Calculated properties

Q: What does r2SCAN ΔSCF on r2SCAN+rVV10 geometries give for a C atom (in C8H21HfO4; bonded to 3 H and C; C-C 1.51 Å) of reacted Hf(OEt)4 (turned into C8H21HfO4 (with H from the slab, on Ru)) on Ru(0001)-(1×1)-H with H in all fcc hollows (coverage 0.63 per nm²) (remark: not checked against measurements; other products may be lower)?
A: The initial-state part of the C 1s shift (relative to C bonded to 3 H and C in gaseous Hf(OEt)4, after adding the adsorbate-free surface's work function) is 1.10 eV.

Task: estimate the r2SCAN ΔSCF on r2SCAN+rVV10 geometries result for a C atom (bonded to 2 H, N and C; one of 2 alike) of intact adsorbed HNEt2 on clean Cu(111) (coverage 1.14 per nm²) (remark: not checked against measurements).
Answer: initial-state part of the C 1s shift (relative to C bonded to 2 H, N and C in gaseous HNEt2, after adding the adsorbate-free surface's work function) 1.62 eV

Task: estimate the r2SCAN ΔSCF on r2SCAN+rVV10 geometries result for a C atom (in C8H20HfO4; bonded to 3 H and C; C-C 1.52 Å; one of 3 alike) of reacted Hf(OEt)4 (split into C6H15HfO3 (on O) and C2H5O (on Si)) on amorphous SiO2 bearing 4.1 OH groups per square nanometer (coverage 0.34 per nm²) (remark: not checked against measurements; one small patch, and a learned potential made the glass; the surface is metastable, as it has a lower form; other products may be lower).
Answer: initial-state part of the C 1s shift (relative to C bonded to 3 H and C in gaseous Hf(OEt)4) 0.03 eV

Task: estimate the r2SCAN ΔSCF on r2SCAN+rVV10 geometries result for a C atom (in C3H7AlO; bonded to 3 H and C; one of 2 alike) of the adsorbed product of the step O-H* + O-AlMe(OiPr)* → (O)2Al(OiPr)* + CH4 (earlier: AlMe2(OiPr) monomer binds at O-H and loses Me as CH4) on hydroxylated hexagonal La2O3(0001), with 10.0 OH per nm² (coverage 0.83 per nm²) (remark: not checked against measurements; one of several forms of this termination; the surface is metastable, as it has a lower form; the product may have lower forms).
Answer: initial-state part of the C 1s shift (relative to C bonded to 3 H and C in gaseous AlMe2(OiPr)) -0.26 eV

Task: estimate the r2SCAN ΔSCF on r2SCAN+rVV10 geometries result for a C atom (in C12H15Ru; bonded to H and 2 C; one of 3 alike) of reacted (benzene)(1,3-cyclohexadiene)ruthenium (turned into C12H15Ru (with H from the slab, on Si)) on H:Si0.5Ge0.5(100)-(2×1) with both atoms of every dimer singly H-terminated (coverage 0.82 per nm²) (remark: not checked against measurements; one random arrangement of the alloy; other products may be lower).
Answer: initial-state part of the C 1s shift (relative to C bonded to H, 2 C and Ru in gaseous Ru(C6H6)(chd), a mean over 6 such atoms) 0.63 eV

Q: What does r2SCAN ΔSCF on r2SCAN+rVV10 geometries give for a C atom (in C4H12N2Ti; bonded to 3 H and N; C-N 1.44 Å) of the adsorbed product of the step Ti(NMe2)3* → Ti(NMe2)2* + NMe2* (earlier: Ti(NMe2)4 dissociates at its bond to NMe2) on bare Mo(110) (coverage 0.89 per nm²) (remark: not checked against measurements; the product may have lower forms)?
A: The initial-state part of the C 1s shift (relative to C bonded to 3 H and N in gaseous Ti(NMe2)4, a mean over 8 such atoms, after adding the adsorbate-free surface's work function) is 1.40 eV.

Q: What does r2SCAN ΔSCF on r2SCAN+rVV10 geometries give for a C atom (bonded to H and 2 C; one of 5 alike) of intact adsorbed aniline on pristine β-Si3N4(10-10) (coverage 0.76 per nm²) (remark: not checked against measurements; at best metastable, as a reacted form is lower; a bond of the surface opens)?
A: The initial-state part of the C 1s shift (relative to C bonded to H and 2 C in gaseous aniline, a mean over 5 such atoms) is 2.77 eV.

Task: estimate the r2SCAN ΔSCF on r2SCAN+rVV10 geometries result for a C atom (bonded to O and 2 C; one of 2 alike) of intact adsorbed acetylacetone (enol) on bare zinc-blende ZnS(110) (coverage 0.82 per nm²) (remark: not checked against measurements).
Answer: initial-state part of the C 1s shift (relative to C bonded to O and 2 C in gaseous Hacac, C-O 1.25 Å, C-C 1.43 to 1.50 Å) 1.78 eV

Q: What does r2SCAN ΔSCF give for Be incorporated on the Si sublattice neighboring Sc incorporated on the Si sublattice (BeSi–ScSi) in 4H-SiC (4H polytype, charge -1, on the Si site with 4 C at 1.88 to 1.89 Å, atom: C with 1 Be at 1.77 Å, 2 Si at 1.87 to 1.88 Å and 1 Sc at 2.21 Å, 1.8 Å from the defect) (remark: such values missed their lab check; HSE06 may give another structure)?
A: The initial-state term of ΔEB(C 1s) (defective minus perfect crystal, same site) is 0.35 eV.